DFT results

1. NaAlAsH [#186]: DFT-PBEsol GH 25.11 GPa, VRH-averaged elastic modulus E 61.47 GPa, second-order elastic constant C11 98.42 GPa, second-order elastic constant C12 30.57 GPa, second-order elastic constant C13 17.41 GPa
2. WPd₁₂ [#204]: DFT-PBEsol lattice parameter a 7.328 Å, volumetric mass density 12.33 g/cm³, mean nearest-neighbour distance 2.627 Å
3. RaMoF6 [R-3m]: LAK (remark: doubtful: it includes the strain energy of another functional's geometry) E_form -3.43 eV/atom
4. Mn₂SnAl [#123]: HLE17 mean density of states in a window of roughly ±0.2 eV centred on EF 0.615 states/eV per atom, avg. Fermi velocity vF 3.836 10⁵ m/s, spin polarization P close to the Fermi level -58.42 %, maximum local spin moment 3.352 Bohr magnetons
5. CoPtNi2Si4 [I4mm]: LDA (VWN) mean density of states in a window of roughly ±0.2 eV centred on EF 0.361 states/eV per atom
6. InB7P6As2 [P3m1]: DFT-r2SCAN atomic volume 13.8 Å^3/atom
7. AgNaVF₆ [#216]: DFT-PBEsol E_form -2.40 eV/atom
8. Mg₁₂Ag₂AlGa [#65]: PET-OMat-S (machine-learned potential) atomic volume 21.0 Å^3/atom
9. MgPd6In [P4/mmm]: r²SCAN+D3(BJ)-ATM E_form -0.47 eV/atom
10. TaWV₂C₄ [#12]: DFT-PBEsol (remark: without LO-TO splitting) highest phonon wavenumber at q = 0 (without LO–TO splitting) 720 cm⁻¹
11. K₂Al₂S₃Te [#5]: PET-OMat-S (machine-learned potential) GH 11.22 GPa, VRH-averaged elastic modulus E 29.70 GPa, VRH Poisson's ratio 0.323, polycrystalline longitudinal elastic wave velocity vl 4.102 km/s, polycrystalline transverse sound velocity 2.098 km/s, Debye temperature ΘD from the average sound velocity 227.8 K
12. W3VS8 [P-6m2]: BEEF-vdW E_form -0.86 eV/atom
13. vanadium(IV) sulfide (VS₂) [#187]: r²SCAN+D3(BJ) mean density of states in a window of roughly ±0.2 eV centred on EF 0.152 states/eV per atom, spin polarization P close to the Fermi level -58.95 %, maximum local spin moment 1.013 Bohr magnetons
14. K₃SeO₄F [#215], lattice fixed to that of K₃TeO₄F: DFT-r2SCAN average electron effective mass 0.62 m0
15. Au₂HgSnS₂Te₂ [#42], lattice fixed to that of Ag₂HgSnS₂Te₂: DFT-PBEsol mean density of states in a window of roughly ±0.2 eV centred on EF 0.186 states/eV per atom
16. FeIr₄Ni₂Pd [#6]: SevenNet-0 (machine-learned potential) lowest optical phonon frequency at Γ (imaginary shown as negative) 46.88 cm⁻¹
17. hafnium(IV) silicate (HfSiO₄) [#216], uniaxial strain ∥ [110]: +2.4%: DFT-r2SCAN calculated energy gap 5.30 eV [expt.: unstrained HfSiO4 (amorphous): band gap = 6.0 eV]
18. Mg₂Sc₂Cu [#139]: DFT-r2SCAN bulk modulus B 58 GPa
19. LiH₃NBr [#4]: HSE06+D3 calculated min. direct gap 5.838 eV
20. 4H hexagonal metallic silver, uniaxial strain ∥ [0001]: -3%: DFT-r2SCAN (remark: doubtful: the k-mesh, or the interpolation on it, may be too coarse) E(ε) − E(0) 5.874 meV/atom, σ (uniaxial, tension positive) -3.056 GPa
21. MoW [P4/nmm]: WC calculated energy gap 0.00 eV
22. Rb₂MnFeC₆N₆ [#225]: r²SCAN-L net magnetization 0.06 μ_B/atom
23. Pd₄Au₅ [#12]: PET-MAD-S 1.6 (machine-learned potential) atomic volume 16.5 Å^3/atom
24. ScBiIn2O6 [P-6m2]: LAK hole effective mass mh* harmonically averaged over directions 1.740 m0